{"compound": "Cu", "space_group": "Fm-3m", "system": "cleavage through a sheet of interstitial B in the (100) plane, 3.92 B per nm² or 1 per 4 primitive cells of the plane, neutral cell, cut between atomic planes 1.79 Å apart", "method": "r2SCAN", "unrelaxed separation energy at an opening displacement of 0.25 Å [J/m2]": 0.288, "unrelaxed separation energy at an opening displacement of 0.45 Å [J/m2]": 0.708, "unrelaxed separation energy at an opening displacement of 0.5 Å [J/m2]": 0.819, "unrelaxed separation energy at an opening displacement of 0.65 Å [J/m2]": 1.149, "unrelaxed separation energy at an opening displacement of 0.9 Å [J/m2]": 1.643, "unrelaxed separation energy at an opening displacement of 1.4 Å [J/m2]": 2.335}
{"compound": "CaO", "space_group": "Fm-3m", "system": "cleavage on the (110) plane, cut between atomic planes 1.69 Å apart, with Ca and O outermost on both sides", "method": "r2SCAN", "unrelaxed separation energy at an opening displacement of 0.15 Å [J/m2]": 0.089, "unrelaxed separation energy at an opening displacement of 0.3 Å [J/m2]": 0.308, "unrelaxed separation energy at an opening displacement of 0.45 Å [J/m2]": 0.602, "unrelaxed separation energy at an opening displacement of 0.6 Å [J/m2]": 0.930, "unrelaxed separation energy at an opening displacement of 0.8 Å [J/m2]": 1.372, "unrelaxed separation energy at an opening displacement of 1.05 Å [J/m2]": 1.882}
{"compound": "molybdenum disilicide", "space_group": "#139", "system": "decohesion at a (001) layer of sulfur atoms substituting for silicon, C11b structure, 2.44 S per nm² or 1 per 4 primitive cells of the plane, charge-neutral cell, cleaved between atomic planes 1.33 Å apart, Si-terminated on both sides", "method": "r2SCAN", "unrelaxed separation energy at an opening displacement of 0.25 Å [J/m2]": 0.353, "unrelaxed separation energy at an opening displacement of 0.45 Å [J/m2]": 0.903, "unrelaxed separation energy at an opening displacement of 0.52 Å [J/m2]": 1.113, "unrelaxed separation energy at an opening displacement of 0.65 Å [J/m2]": 1.500, "unrelaxed separation energy at an opening displacement of 0.9 Å [J/m2]": 2.172, "unrelaxed separation energy at an opening displacement of 1.4 Å [J/m2]": 3.133}
{"compound": "titanium nitride", "space_group": "#225", "system": "decohesion at a (100) layer of tantalum atoms substituting for titanium, 2.79 Ta/nm² (1 per 4 in-plane primitive cells), charge-neutral cell, cleaved between planes 2.12 Å apart, Ti and N in the outermost layer of both faces", "method": "r2SCAN", "unrelaxed separation energy at an opening displacement of 2.2 Å [J/m2]": 3.276, "energy per unit area to pull the two halves far apart without relaxation [J/m2]": 3.607}
{"compound": "titanium dioxide", "space_group": "#136", "system": "(101) cleavage, rutile phase, oxygen termination on both faces, cut through a 0.97 Å interlayer gap", "method": "r2SCAN", "unrelaxed separation energy at an opening displacement of 0.15 Å [J/m2]": 0.198, "unrelaxed separation energy at an opening displacement of 0.3 Å [J/m2]": 0.627, "unrelaxed separation energy at an opening displacement of 0.41 Å [J/m2]": 0.993, "unrelaxed separation energy at an opening displacement of 0.45 Å [J/m2]": 1.128, "unrelaxed separation energy at an opening displacement of 0.6 Å [J/m2]": 1.617, "unrelaxed separation energy at an opening displacement of 0.8 Å [J/m2]": 2.188}
{"compound": "tantalum trialuminide", "space_group": "#139", "system": "(101) cleavage, D0₂₂, cleaved between planes 0.87 Å apart, Al-terminated on both sides", "method": "r2SCAN", "remark": "r2SCAN probably overstates the clean faces' magnetism", "unrelaxed separation energy at an opening displacement of 1.05 Å [J/m2]": 2.385, "unrelaxed separation energy at an opening displacement of 1.4 Å [J/m2]": 3.127, "unrelaxed separation energy at an opening displacement of 1.9 Å [J/m2]": 3.816, "unrelaxed separation energy at an opening displacement of 2.6 Å [J/m2]": 4.317, "unrelaxed separation energy at an opening displacement of 3.6 Å [J/m2]": 4.570, "energy per unit area to pull the two halves far apart without relaxation [J/m2]": 4.685}
{"compound": "boron phosphide", "space_group": "#216", "system": "(111) cleavage, complementary B- and P-terminated surfaces, initial interplanar distance 1.96 Å at the cleavage plane", "method": "r2SCAN", "remark": "may depend on the slab's thickness", "energy per unit area to pull the two halves far apart without relaxation [J/m2]": 5.677}
{"compound": "iridium", "space_group": "#225", "system": "decohesion at a (111) layer of lithium atoms substituting for iridium, Li areal density 3.91 nm⁻², i.e. 1 per 4 in-plane primitive cells, uncharged cell, interlayer spacing 2.22 Å at the cut", "method": "r2SCAN", "energy per unit area to pull the two halves far apart without relaxation [J/m2]": 5.214}